* attack of the HO2⁻ anion on the Si-N bond of the silicon nitride model cluster Si(NH2)2(OH)-N(SiH3)2 in aqueous solution, cleaving it with the O-O bond of the anion preserved, 3 further explicit waters, etchant at 1 mol/L, associative path: r2SCAN-D4/SMD//B3LYP-D4 (remark: this method missed its lab check; the change with temperature is unreliable; ωB97M-V's Si-N barriers are far below those from measured etch rates) log10 of the reaction rate per bond in 1/s from the Eyring equation at 80 °C with 1 M etchant 4.6
* the aqueous cleavage of the Ge-Ge bond of GeH2(GeH3)-GeH3 (a cluster model of germanium) by HF, 4 further explicit waters, etchant at 1 mol/L, direct path with no adduct: LC-ωPBE-D3(BJ)/SMD//B3LYP-D4 (remark: this method missed its lab check; the change with temperature is unreliable; a structure keeps a stray imaginary mode; ωB97M-V's barriers for Ge and SiGe are far above those from measured etch rates) log10 of the reaction rate per bond in 1/s from the Eyring equation at 80 °C with 1 M etchant -12.5
* aqueous cleavage of the Ge-Ge bond of GeH3-GeH3 (a cluster model of germanium) by HF2⁻ with NH4⁺, 3 further explicit waters, etchant at 1 mol/L, its parts already together, direct path with no adduct: PBE0-D3(BJ)/SMD//B3LYP-D4 (remark: this method missed its lab check; the change with temperature is unreliable; ωB97M-V's barriers for Ge and SiGe are far above those from measured etch rates) log10(k_Eyring/s⁻¹) per bond at 80 °C with 1 mol/L pre-associated etchant -10.9
* wet-etch step in which HF in water breaks the In-P bond of the InP cluster model In(OH)2(H2O)-PH2, 2 further explicit waters, etchant at 1 mol/L, a path on which the metal first binds the new group: LC-ωPBE-D3(BJ)/SMD//B3LYP-D4 (remark: this method missed its lab check; the change with temperature is unreliable; the metal has fewer neighbors than in many solids, so may react far more easily than its film; the metal may hold too few waters; ωB97M-V's barriers on metals are below measured ones) log10 of the reaction rate per bond in 1/s from the Eyring equation at 80 °C with 1 M etchant 1.0
* wet-etch step in which HF in water breaks the Sn-O bond of the SnO cluster model Sn(OH)-OSnOH, 3 further explicit waters, etchant at 1 mol/L, a path on which the metal first binds the new group: LC-ωPBE-D3(BJ)/SMD//B3LYP-D4 (remark: this method missed its lab check; the change with temperature is unreliable; rough, as its top isn't a saddle; the metal has fewer neighbors than in many solids, so may react far more easily than its film; the metal may hold too few waters; ωB97M-V's barriers on metals are below measured ones; forms with a further bridge, which can be much lower, were left out) log10 of the reaction rate per bond in 1/s from the Eyring equation at 80 °C with 1 M etchant 8.3
* aqueous-phase Si–O bond cleavage of Si(NH2)2(OH)–OSiH3 (silicon oxynitride cluster) involving two HF, 3 further explicit waters, etchant at 1 mol/L, its parts already together, associative path: PBE0-D3(BJ)/SMD//B3LYP-D4 (remark: this method missed its lab check; the change with temperature is unreliable; probably overstates the barrier, as another protonated group would leave first) log10(k_Eyring/s⁻¹) per bond at 80 °C with 1 mol/L pre-associated etchant 0.6
* wet-etch reaction in which liquid water breaks the Ge-Ge bond of germanium modeled as a GeH2(GeH3)-GeH3 cluster, 6 further explicit waters, in pure water, direct path with no adduct: ωB97M-V/C-PCM//B3LYP-D4 (remark: this method missed its lab check; the change with temperature is unreliable; rough, as its top isn't a saddle; ωB97M-V's barriers for Ge and SiGe are far above those from measured etch rates) per-bond log10 TST rate (rate in s⁻¹) in water alone at T = 80 °C -14.8, per-bond log10 TST rate (rate in s⁻¹) in water alone at T = 160 °C -11.3
* aqueous cleavage of the Si-C bond of SiF3-CH=CH2 (a cluster model of a low-k film, as made or after a plasma) by water, 3 further explicit waters, in pure water, associative path: LC-ωPBE-D3(BJ)/SMD//B3LYP-D4 (remark: this method missed its lab check; the change with temperature is unreliable) per-bond log10 TST rate (rate in s⁻¹) in water alone at T = 80 °C -5.5, per-bond log10 TST rate (rate in s⁻¹) in water alone at T = 160 °C -3.7